When trigonal Mg5ZnSe2Te4 in P3m1, No. 156 is calculated with SCAN+rVV10, the ΔHf is -1.01 eV per atom.
When trigonal Ca2MgH6 (calcium magnesium hydride) in P-3m1, No. 164 is calculated with r2SCAN, the ΔHf is -0.50 eV per atom.
When Cu2Ga2S3Te in P3m1 is calculated with r2SCAN+D3(BJ), the ΔHf is -0.33 eV per atom.
We ran PBEsol on hexagonal Cu-Mg-Al compound Cu6MgAl in P-6m2, No. 187 and found that its ΔHf is -0.12 eV per atom.
We ran HSE06 on orthorhombic SrMgPdSnGe in C222_1, No. 20 and found that its ΔHf is -0.63 eV per atom.
We ran r2SCAN on monoclinic Ge4Sn2SiC in Pm, No. 6 and found that its ΔHf is 0.41 eV per atom.
When rhombohedral ordered ScSe0.5Te0.5 in R3m, No. 160 is calculated with PET-OMat-S (machine-learned potential), the ΔHf is -1.30 eV per atom.
When monoclinic La6Sb2AsTe3 in C2/m, No. 12 is calculated with LDA (remark: doubtful: it includes the strain energy of another functional's geometry), the ΔHf is -1.48 eV per atom.